Compound	Case	Theory	Remark	Result
SiH₂Br adsorbate on the Si termination of TiSi(210) (axis convention b < c < a)	-	rev-vdW-DF2	-	minimum adsorbate–surface Si–Ti distance 2.49 Å; shortest adsorbate-surface Si-Si bond length 2.80 Å; minimum adsorbate–surface H–Ti distance 2.00 Å; minimum adsorbate–surface Br–Ti distance 2.68 Å; d_max(Si-H) within the adsorbate 1.60 Å; r(Si–Br) within the adsorbate 2.51 Å
product complex for the gas-phase protonolysis reaction Al(CH₃)₂Cl + HI → Al(CH₃)₂I + HCl	total electron spin 0	PW6B95-D3(BJ)//ωB97X-D3(BJ)	not checked against measurements	enthalpy relative to the separated reactants at 298 K -16.2 kJ mol⁻¹
RuCp2 adsorbed on amorphous Al2O3 with 7.2 F per nm²	coverage 0.90 per nm², intact	r2SCAN+rVV10	not checked against measurements; one small patch, and a learned potential made the glass; the surface is metastable, as it has a lower form	E_ads (negative for stable adsorption) -1.00 eV
normal Ga-O bond near the interface of a-Al₂O₃ on a-In₃GaZn₂O₈	0.4 Å into the amorphous Al2O3 from interface 1, total charge 0, reaction: Ga-O + H2O → Ga-OH + H-O	r2SCAN meta-GGA	one path at one site in one model; may include a change elsewhere in the stack; not checked against measurements	Ea,fwd 0.92 eV
a-InGaZnO (In:Ga:Zn = 1:2:1)	Ga atom (with a share of the trapped electrons; neighbours O at 1.86, 1.99, 2.03 and 2.07 Å; nearest metal Ga at 2.61 Å; 1.84 Å from the defect) at an O vacancy (charge 0; the missing O was bonded to 3 Ga; nearest metals Ga at 1.6 Å, Ga at 1.8 Å, Ga at 2.4 Å, Zn at 2.7 Å and Ga at 3.5 Å)	LAK on r2SCAN geometries	such values missed their lab check; a learned potential made the glass	⁷¹Ga quadrupole coupling constant (C_Q) 20.7 MHz; asymmetry ηQ of the quadrupole coupling tensor 0.74
baddeleyite-type hafnium dioxide	V_O-F_O associate, O sites: CN = 4 to Hf, d_avg = 2.20 Å, and CN = 3 to Hf, d_avg = 2.08 Å, M = 0 μB (q = -1), 1 μB (q = -2)	HSE06 hybrid DFT	a lower electronic state was found; from an extrapolated curve; such barriers missed their lab check, and real ones can be far lower	Eb (Marcus), electron capture, q = -1 0.13 eV
silicon-I	Ag_Si defect, charge -2, spin 1/2, about C1 symmetry, nucleus: Ag with 4 Si at 2.40 to 2.44 Å, part of the defect, 2.44 Å from the atom with the most spin	PBEsol on HSE06 geometries	-	Voronoi atomic spin population ρ 0.140 electrons
InGaZnO₄ in the amorphous state	O atom (bonded to 1 Ga and 2 Zn; 3.72 Å from the defect) at interstitial H (charge -1; as a hydroxyl; nearest metals Zn at 2.4 Å, Ga at 2.5 Å, Ga at 2.7 Å, Zn at 2.9 Å and Zn at 2.9 Å)	LAK on r2SCAN geometries	such values missed their lab check; a learned potential made the glass; it may ionize in a larger cell; metals trap two of the electrons, and in HSE06 such forms are almost never as stable as charge +1	oxygen-17 quadrupolar coupling C_Q 4.54 MHz